First-principles data

compound; symmetry; case; theory; result; measured
Sn₂TcO₆; Pbcn, No. 60; -; r2SCAN meta-GGA; "crystallographic density Dx 6.86 g cm⁻³; energy above the lowest-energy combination of other phases 41 meV/atom; atomization energy per atom 5.07 eV/atom"; -
MnRuAs; P-62m; -; r2SCAN meta-GGA; "crystallographic density Dx 8.66 g cm⁻³; energy above the lowest-energy combination of other phases -83 meV/atom; atomization energy per atom 4.52 eV/atom; Fermi-level density of states 0.20 per eV per atom"; -
PtSnO; P4/nmm; -; r²SCAN+rVV10; "crystallographic density Dx 12.06 g cm⁻³; energy above the lowest-energy combination of other phases 221 meV/atom; atomization energy per atom 5.14 eV/atom; Fermi-level density of states 0.14 per eV per atom"; -
Cu₂Ti₂O₅; P2, No. 3; -; r2SCAN meta-GGA; "crystallographic density Dx 4.67 g cm⁻³; energy above the lowest-energy combination of other phases 35 meV/atom; atomization energy per atom 5.84 eV/atom"; -
CrSi₂N₄; Fd-3m, No. 227; -; r2SCAN meta-GGA; "crystallographic density Dx 4.41 g cm⁻³; energy above the lowest-energy combination of other phases 335 meV/atom; atomization energy per atom 5.34 eV/atom"; -
U₂CoIr₃; P6₃/mmc, No. 194; -; r2SCAN meta-GGA; "crystallographic density Dx 17.91 g cm⁻³; energy above the lowest-energy combination of other phases 17 meV/atom; atomization energy per atom 6.72 eV/atom; Fermi-level density of states 0.81 per eV per atom"; -
TiTaC; P3m1, No. 156; -; r2SCAN meta-GGA; "crystallographic density Dx 9.93 g cm⁻³; atomization energy per atom 7.44 eV/atom; Fermi-level density of states 0.659 per eV per atom"; -
HfZnSi₂; P4/nmm, No. 129; -; r2SCAN meta-GGA; "crystallographic density Dx 7.95 g cm⁻³; energy above the lowest-energy combination of other phases 62 meV/atom; atomization energy per atom 4.66 eV/atom; Fermi-level density of states 0.20 per eV per atom"; -
La₅CuTi₂O₇S₅; Pmm2, No. 25; -; r2SCAN meta-GGA; "crystallographic density Dx 5.19 g cm⁻³; energy above the lowest-energy combination of other phases 157 meV/atom; atomization energy per atom 6.22 eV/atom; Fermi-level density of states 0.26 per eV per atom"; -
La₂CuSiN₄; C2/m, No. 12; -; r2SCAN meta-GGA; "crystallographic density Dx 6.30 g cm⁻³; energy above the lowest-energy combination of other phases 196 meV/atom; atomization energy per atom 5.51 eV/atom; Fermi-level density of states 0.08 per eV per atom"; -
CoRuO₃; P-1, No. 2; -; r²SCAN+U; "crystallographic density Dx 6.63 g cm⁻³; energy above the lowest-energy combination of other phases 45 meV/atom; Fermi-level density of states 0.10 per eV per atom"; -
Sn₂O; C222, No. 21; -; r²SCAN+rVV10; "crystallographic density Dx 5.73 g cm⁻³; energy above the lowest-energy combination of other phases 187 meV/atom; atomization energy per atom 4.05 eV/atom; Fermi-level density of states 0.04 per eV per atom"; -
ZrNbMoN5; Cmc21; -; r2SCAN meta-GGA; "crystallographic density Dx 5.47 g cm⁻³; energy above the lowest-energy combination of other phases 87 meV/atom; atomization energy per atom 6.18 eV/atom"; -
Ni₃IrO₆; R3, No. 146; -; r2SCAN meta-GGA; "crystallographic density Dx 7.94 g cm⁻³; energy above the lowest-energy combination of other phases 36 meV/atom; atomization energy per atom 4.85 eV/atom"; -
Zn₃PtO₅; Pmn2₁, No. 31; spin-paired calculation; r2SCAN meta-GGA; "crystallographic density Dx 7.63 g cm⁻³; atomization energy per atom 3.99 eV/atom"; -
MgTi3C2N2; R-3m; -; r2SCAN meta-GGA; "crystallographic density Dx 4.58 g cm⁻³; energy above the lowest-energy combination of other phases 33 meV/atom; atomization energy per atom 6.32 eV/atom; Fermi-level density of states 0.12 per eV per atom"; -
BiSi2O4; P-1; -; r²SCAN+rVV10; "crystallographic density Dx 4.41 g cm⁻³; energy above the lowest-energy combination of other phases 53 meV/atom; atomization energy per atom 5.93 eV/atom"; -
Ag₅S₃; P-1, No. 2; -; r²SCAN+rVV10; "crystallographic density Dx 6.74 g cm⁻³; energy above the lowest-energy combination of other phases 39 meV/atom; atomization energy per atom 3.20 eV/atom"; -
CaFeIn; P-62m, No. 189; -; r2SCAN meta-GGA; "crystallographic density Dx 5.08 g cm⁻³; energy above the lowest-energy combination of other phases 474 meV/atom; atomization energy per atom 2.97 eV/atom; Fermi-level density of states 0.59 per eV per atom"; -
K₂Se₂O₇; P1, No. 1; -; r2SCAN meta-GGA; "crystallographic density Dx 3.05 g cm⁻³; atomization energy per atom 3.61 eV/atom"; -
Ti₂AuGa; P4₂/mmc, No. 131; -; r2SCAN meta-GGA; "crystallographic density Dx 9.34 g cm⁻³; energy above the lowest-energy combination of other phases 136 meV/atom; atomization energy per atom 4.27 eV/atom; Fermi-level density of states 0.90 per eV per atom"; -
Sr5O3; P-3; -; r2SCAN meta-GGA; "crystallographic density Dx 3.83 g cm⁻³; energy above the lowest-energy combination of other phases 50 meV/atom; atomization energy per atom 4.37 eV/atom; Fermi-level density of states 0.23 per eV per atom"; -
Rb₂KP; F-43m, No. 216; -; LAK; "crystallographic density Dx 3.02 g cm⁻³; energy above the lowest-energy combination of other phases 42 meV/atom"; -
Se; P4₁, No. 76; -; r²SCAN+rVV10; "crystallographic density Dx 4.60 g cm⁻³; atomization energy per atom 2.65 eV/atom"; Se (P3121): density = 4.809 g/cm³ (299 K), cohesive energy = 227.1 kJ/mol (standard enthalpy of atomisation)
Bi₂SiTe₅; C2/m, No. 12; -; r²SCAN+rVV10; "crystallographic density Dx 6.71 g cm⁻³; energy above the lowest-energy combination of other phases 62 meV/atom; atomization energy per atom 2.96 eV/atom; Fermi-level density of states 0.49 per eV per atom"; -
V2CrB5; Cmcm; -; r2SCAN meta-GGA; "crystallographic density Dx 5.44 g cm⁻³; energy above the lowest-energy combination of other phases 1 meV/atom; atomization energy per atom 6.14 eV/atom; Fermi-level density of states 0.37 per eV per atom"; -
Cr₄InGaC₂; P-6m2, No. 187; -; r2SCAN meta-GGA; "crystallographic density Dx 6.82 g cm⁻³; energy above the lowest-energy combination of other phases 4 meV/atom; atomization energy per atom 4.35 eV/atom; Fermi-level density of states 0.43 per eV per atom"; -
ZnScN; Amm2, No. 38; -; r2SCAN meta-GGA; "crystallographic density Dx 5.29 g cm⁻³; energy above the lowest-energy combination of other phases 93 meV/atom; atomization energy per atom 4.79 eV/atom; Fermi-level density of states 0.14 per eV per atom"; -
TiWS₄; P312, No. 149; -; r²SCAN+rVV10; "crystallographic density Dx 5.17 g cm⁻³; energy above the lowest-energy combination of other phases 37 meV/atom; atomization energy per atom 5.45 eV/atom; Fermi-level density of states 0.04 per eV per atom"; -
NiAs-type MnO; -; -; r²SCAN+U; crystallographic density Dx 5.45 g cm⁻³; MnO (Fm-3m): density = 5.45 g/cm³ (298 K)
Tl₂SnS₂; P-3m1, No. 164; -; GGA-PBEsol; "crystallographic density Dx 7.32 g cm⁻³; energy above the lowest-energy combination of other phases 17 meV/atom; Fermi-level density of states 0.06 per eV per atom"; -
tetragonal Ruddlesden–Popper La₄Ni₃O₁₀; -; -; r2SCAN meta-GGA; "crystallographic density Dx 7.23 g cm⁻³; energy above the lowest-energy combination of other phases 10 meV/atom; atomization energy per atom 6.10 eV/atom; Fermi-level density of states 0.09 per eV per atom"; La4Ni3O10 (Fmmm): density = 7.16 g/cm³ (powder, 298 K, from literature cell parameters, X-ray density)